cubic Ag₃GeO₄ (No. 218)
functional: r2SCAN meta-GGA
atomic volume: 13.7 Å3/atom

orthorhombic ZrMoN₂ (No. 62)
functional: r2SCAN+rVV10
atomic volume: 10.9 Å3/atom

orthorhombic Th₂Ge₃Sb (No. 38)
functional: r2SCAN meta-GGA
atomic volume: 24.7 Å3/atom

Mn2V3O8 (P63mc)
functional: r2SCAN+rVV10
atomic volume: 10.5 Å3/atom

orthorhombic SiNCl (No. 29)
functional: r2SCAN meta-GGA
atomic volume: 18.1 Å3/atom

orthorhombic La₃SbN₂ (No. 59)
functional: r2SCANh
atomic volume: 24.6 Å3/atom

Ag2HgGeSeS3 (Cm)
functional: r2SCAN+rVV10
atomic volume: 23.4 Å3/atom

trigonal Hf₂Zr₃N₄ (No. 164)
functional: r2SCAN meta-GGA
atomic volume: 13.2 Å3/atom

tetragonal MgZn₂BeO₄ (No. 121)
functional: r2SCAN meta-GGA
atomic volume: 10.3 Å3/atom

monoclinic sodium trivanadate (NaV₃O₈) (No. 11)
functional: r2SCAN+rVV10
atomic volume: 12.2 Å3/atom

orthorhombic La₂Al₄O₉ (No. 55)
functional: r2SCAN meta-GGA
atomic volume: 12.1 Å3/atom

orthorhombic BaLaCu₁₀ (No. 47)
functional: DFT (PBEsol)
atomic volume: 15.6 Å3/atom

monoclinic Li₄BiInO₆ (No. 5)
functional: r2SCAN meta-GGA
atomic volume: 10.5 Å3/atom

orthorhombic ErNiGa₄ (No. 63)
functional: r2SCAN meta-GGA
atomic volume: 16.5 Å3/atom

orthorhombic LiMg₃Ga (No. 63)
functional: r2SCAN meta-GGA
atomic volume: 19.1 Å3/atom

orthorhombic Mn₂Pt₅Zn (No. 55)
functional: r2SCAN meta-GGA
atomic volume: 14.7 Å3/atom